Calculated properties

HgSnS (P3m1, trigonal) by DFT-HSE06 → calculated band gap 0.68 eV
K2UW3O12 (R-3m, rhombohedral) by DFT-HSE06 → calculated band gap 0.00 eV
PtRhO4 (I4_1md, tetragonal) by DFT-HSE06 → calculated band gap 0.00 eV
FeI3Br4 (Imm2, orthorhombic) by DFT-HSE06 → calculated band gap 1.78 eV
InSiTe (R-3m) by DFT-HSE06 → calculated band gap 0.91 eV
Cs3CdH5 (I4/mcm, tetragonal) by DFT-r2SCAN → calculated band gap 3.06 eV
AlAm3O6 (Cmc2_1, orthorhombic) by DFT-r2SCAN → calculated band gap 0.25 eV
Ca3NbAs3O (Pnma, orthorhombic) by DFT-r2SCAN → calculated band gap 1.48 eV
C20H18Fe3N4O18 (P-1, triclinic) by DFT-HSE06 → calculated band gap 1.77 eV
TlAgFe2Cl8 (R-3, rhombohedral) by DFT-HSE06 → calculated band gap 2.87 eV
C11H12ClF3N2O2RuS (P-1, triclinic) by DFT-HSE06 → calculated band gap 4.06 eV
NiSbO2 (C222_1, orthorhombic) by DFT-HSE06 → calculated band gap 0.83 eV
PuBr5Cl (Cm) by DFT-HSE06 → calculated band gap 0.00 eV
Li2ZnGeO4 (Pmn2_1, orthorhombic) by DFT-HSE06 → calculated band gap 5.04 eV
Ba3SrTa2O9 (P6_3/m, hexagonal) by DFT-HSE06 → calculated band gap 5.72 eV
CaFe2O4-type NaRh2O4 by DFT-HSE06 → calculated band gap 0.17 eV